{"formula": "monoclinic intermetallic NbAl", "sg": "P21/m", "xc": "r2SCAN", "quadrupole coupling size (Al) [MHz]": 5.54, "highest NQR line (Al) [MHz]": 1.48}
{"formula": "tetragonal intermetallic LaYAu2", "sg": "P4/mmm", "xc": "r2SCAN", "resistivity times mean free path along worst axis [×10⁻¹⁶ Ω m²]": 14.6}
{"formula": "C13H10NO2P", "sg": "C2", "xc": "r2SCAN+rVV10 shifted to the HSE06 gap", "refractive index at long wavelengths": 1.78, "electronic permittivity": 3.17, "refractive index at 589 nm": 1.83, "birefringence at long wavelengths": 0.194, "birefringence at 589 nm": 0.217, "Abbe number": 22}
{"formula": "triclinic Ag2AlAsS4", "sg": "P1", "xc": "r2SCAN", "theoretical least direct gap [eV]": 2.12}
{"formula": "Ce3WN6", "sg": "Cmc21", "xc": "r2SCAN shifted to the HSE06 gap", "refractive index at 589 nm (along a)": 3.37, "refractive index at 589 nm (along b)": 3.32, "refractive index at 589 nm (along c)": 3.41}
{"formula": "monoclinic Rb3ThNp2S6 (rubidium thorium neptunium sulfide)", "sg": "C2/m", "xc": "r2SCAN+rVV10", "sizes of spin moments (with spin-orbit coupling, Np) [μB]": 3.52}
{"formula": "Cu4HfSe4", "sg": "I-42m", "xc": "r2SCAN", "energy above hull [meV/atom]": 48, "cohesive energy [eV/atom]": 4.14, "density [g/cm³]": 6.68, "formation energy with spin-orbit coupling [eV/atom]": -0.575}
{"formula": "monoclinic Rb2SrNpTe4 (rubidium strontium neptunium telluride)", "sg": "P2/m", "xc": "r2SCAN+rVV10", "electron effective mass [electron masses]": 5.50}
{"formula": "monoclinic Cs2Pd(NO3)4", "sg": "P21/c", "xc": "r2SCAN", "electrons per atom (filled shells, O 2p)": 4.5, "band centre from the valence band top (filled shells, O 2p) [eV]": -4.04}
{"formula": "orthorhombic intermetallic Ti3Ir", "sg": "Immm", "xc": "r2SCAN", "mean Bader basin volume (Ti) [Å³]": 12.3, "mean Bader basin volume (Ir) [Å³]": 25.6}
{"formula": "CaTi2O4-type MgCr2O4", "xc": "r2SCAN+U", "electron effective mass [electron masses]": 2.90}
{"formula": "monoclinic Ba2NpSnS6 (barium neptunium tin sulfide)", "sg": "P21/c", "xc": "r2SCAN+rVV10 shifted to the HSE06 gap", "theoretical onset above band gap [eV]": 0.28, "onset of direct absorption at 10 per μm [eV]": 2.26, "direct absorption at 589 nm [per μm]": 0.68, "efficiency of an ideal solar cell 0.5 μm thick by direct absorption [%]": 17.8}